(10-11) Ta2W surface (P-3m1), film thickness 9.2 Å by r²SCAN+SOC -> workfunction 3.43 eV
(100) U2Co2Al surface (P4/mbm), film thickness 7.0 Å by DFT (PBEsol) -> workfunction 3.12 eV
Pt2Au (P-3m1), (0001) surface, 13.9 Å film by WC -> workfunction 6.13 eV
(10-10) In3PAs2 surface (P-3m1), film thickness 13.7 Å by HISS -> workfunction 4.73 eV
(100) GdFe2B2 surface (I4/mmm), film thickness 5.4 Å by HISS -> workfunction 3.74 eV
CaCoSb2, (101) film, about 8 Å thick (on the ordered crystal's own axes), with Sn for the outermost Sb by r²SCAN-L -> workfunction 3.81 eV
Zr2Mo3Ge4 (P21/c), (100) surface, 12.8 Å film by vdW-DF2 -> workfunction 4.40 eV
InSn2, (001) surface slab, ca. 7 Å thick, outermost tin exchanged for antimony by vdW-DF3-opt1 -> workfunction 4.67 eV
(100) HfRu2Si2 surface (I4/mmm), film thickness 6.1 Å by WC -> workfunction 4.49 eV
(11-20) La4N2O surface (R-3m), film thickness 7.2 Å by DFT (r2SCAN) -> workfunction 2.52 eV
(10-10) Ti2TaRu6Al3 surface (P-3m1), film thickness 11.1 Å by vdW-DF2 -> workfunction 4.50 eV
(110) full-Heusler MnPd2Sn surface, film thickness 8.9 Å by hybrid DFT (HSE06) -> workfunction 4.35 eV